Calculated properties

Calculations on an isolated pair of neutral C and Ca atoms (lowest electronic state found, relative to the separate atoms) with scalar-relativistic PBE0 (remark: not checked against measurements) yield a two-body interaction energy at 0.35 Å separation of 811.7 eV, a two-body interaction energy at 0.4 Å separation of 585.3 eV, a two-body interaction energy at 0.45 Å separation of 437.2 eV, a two-body interaction energy at 0.5 Å separation of 334.9 eV, a two-body interaction energy at 0.6 Å separation of 200.1 eV and a two-body interaction energy at 0.7 Å separation of 116.2 eV.
With PW6B95-D3(BJ)//ωB97X-D3(BJ), we obtain for an intermediate of the gas-phase ligand exchange Sc(N(CH3)2)3 + AlH3 → ScH(N(CH3)2)2 + AlH2(N(CH3)2) (singlet, with both the old and the new bonds) (remark: not checked against measurements) a ΔH(298 K) relative to separated reactants of -218.2 kJ mol⁻¹.
With r2SCAN+rVV10, we obtain for a gain peak (mostly the antisymmetric N-H stretch of hydrogen-bonded NH2 bonded to Si) in the infrared difference spectrum (after less before, reacting groups only, field normal to the surface, 20 cm-1 line width) of the step N-H* + Hf(NEtMe)4 → N-Hf(NEtMe)3* + HNEtMe on β-Si3N4(0001) with 6.0 NH2 and 6.0 NH per nm² (1.5 nm² cell) (remark: not checked against measurements; the product may have lower forms) an IR band strength gained per cell, quoted for a single line with the same peak height of 18 km/mol.
With HSE06, we obtain for N at an interstitial site (N(i)) in cubic GaAs (charge 0, spin 1/2, about C2v symmetry, nucleus: Ga with 4 As at 2.46 to 2.49 Å, 6.28 Å from the atom with the most spin, mean of 2 alike) (remark: the isotropic part lacks core polarization) a smallest-magnitude principal value of the ⁶⁹Ga hyperfine tensor of 24.6 MHz, a middle principal value of A(⁶⁹Ga) by magnitude of 24.6 MHz and a principal value of A(⁶⁹Ga) with the greatest magnitude of 31.0 MHz.
With r2SCAN on r2SCAN+rVV10 geometries, we obtain for one CO2 molecule in SiO2 with an amorphous structure (remark: not checked against measurements; a learned potential made the glass) a solution energy at the most stable site (relative to the free gas, negative if bound, median of 5 cells) of -0.17 eV.
Calculations on a W-on-Sn substitution (W(Sn)) in cassiterite (SnO2) (net spin 0 μB at charge +2 and 1 μB at charge +1) with r2SCAN + one-dimensional multiphonon theory with HSE06 coupling (remark: such values missed their lab check badly, and real capture can be far faster) yield a direct NMP electron capture cross section, 300 K, charge state +2 of 3.5e-14 cm².
Calculations on interstitial O atom in a TaN(001)/amorphous SiO2/TaN(001) structure with 4.0 O/nm² added (3.3 Å inside the electrode from interface 1, 8.0×10¹³ per cm²) with HSE06 (remark: one site in one model) yield a Bader charge on O of -1.32 e.
Calculations on adsorbed HBr on clean TiN(100) (coverage 0.86 per nm², reacted: split into Br (on Ti) and H (on Ti), 1 Br-H bond opened) with rev-vdW-DF2 (remark: the same calculation in r2SCAN+rVV10 missed its lab check; other products may be lower) yield an adsorption energy of the reacted state relative to the gas-phase molecule (negative if exothermic) of -1.48 eV.
Calculations on a Zn atom (bonded to 4 O; 2.49 Å from the defect) at an O vacancy holding two H (charge 0; as two H on metals; the missing O was bonded to 2 In and 2 Zn; nearest metals Zn at 1.9 Å, In at 2.1 Å, In at 2.2 Å, Zn at 3.0 Å and Zn at 3.3 Å) in In-Zn-O in the amorphous phase (In:Zn at. ratio 1:2) with r2SCAN (remark: such values missed their lab check; a learned potential made the glass) yield a ⁶⁷Zn quadrupole coupling constant (C_Q) of -22.1 MHz and a η_Q of 0.81.
Calculations on a surface O atom (bonded to 2 Al, and to Hf of the adsorbate; accepting an H bond from O; 0.1 Å above the adsorbate-free surface's top heavy atom) beside the adsorbed product of the step O-H* + Hf(MeCp)2Me(OMe) → O-Hf(MeCp)2(OMe)* + CH4 on hydroxyl-terminated α-Al2O3(0001) at a bridging OH coverage of 15.3 nm⁻² (coverage 0.73 per nm²) with r2SCAN ΔSCF on r2SCAN+rVV10 geometries (remark: its lab check passed, but had no case like this; the product may have lower forms) yield an E_B(O 1s) (adsorbate-free surface E_vac = 0, calibrated to one experimental line) of 533.50 eV, a ΔBE(O 1s) vs. the substrate peak of -0.74 eV, an O 1s XPS shift due to initial-state effects, measured from the substrate's own peak of -0.46 eV and an O 1s core-level shift from the substrate line (final-state part only) of -0.28 eV.
Calculations on the sublimation of crystalline NbOCl3 as intact molecules (chain structure, space group P-421m, 4 formula units per primitive cell) with PBE0-D4//rev-vdW-DF2 (remark: the same calculation in rev-vdW-DF2 missed its lab check on differences between like compounds) yield a magnitude of the static lattice energy (vibrations neglected) of 113.5 kJ mol⁻¹, an enthalpy change on sublimation at 298 K of 109.3 kJ mol⁻¹ and a D4 dispersion contribution to the static sublimation energy of 67.2 kJ mol⁻¹.
Calculations on the aqueous cleavage of the Zn-O bond of Zn(OH)(H2O)2-OGa(OH)2(H2O) (a cluster model of an oxide of In, Ga, Zn or Sn, such as IGZO or ITO) by oxalic acid (3 further explicit waters, etchant at 1 mol/L, a path on which the metal first binds the new group) with ωB97M-V/SMD//B3LYP-D4 (remark: this method missed its lab check; includes the metal's uptake of water; the metal may hold too few waters; forms with a further bridge, which can be much lower, were left out) yield a ΔG(TS4) vs. separated reactants (Zn–O cleavage, 25 °C) of -47.3 kJ mol⁻¹ and a ΔG(separated reactants → product complex) at 25 °C of -67.2 kJ mol⁻¹.